formula & space group & case & theory & remark & result \\
\hline
amorphous HfF4 & - & reaction Hf(Me2amd)* + 3 F* → Hf vacancy + HfF3(Me2amd)(g) (Me2amd = N,N'-dimethylacetamidinate) at a top Hf atom (originally bonded to 6 F), 1.39 nm² cell & RPBE//r2SCAN+rVV10 & not checked against measurements; one site of one small amorphous model & E_des(etch product) 0.82 eV \\
tetragonal TiAl3 & I4/mmm & vacancy-mediated Pt diffusion, Al-site substitutional–vacancy pair, vacancy also on the Al site & PBEsol on r2SCAN geometries & the same calculation in r2SCAN missed its lab check; an upper bound & diffusion activation energy at constant vacancy concentration 1.09 eV \\